When an O vacancy near the interface of nitrided SiO2 on 4H-SiC(11-20) (a-SiO2 side, 0.6 Å from interface 1, site with 2 Si nearest neighbors) is calculated with TASK (remark: one site in one model; one charge is only metastable; the same calculation in HSE06 missed its lab check), the defect level (+2/+1) above E_V of 4H-SiC is -0.08 eV, the defect level (+2/0) above E_V of 4H-SiC is -0.16 eV, the defect level (+1/0) above E_V of 4H-SiC is -0.24 eV and the defect level (0/-1) above E_V of 4H-SiC is 4.81 eV.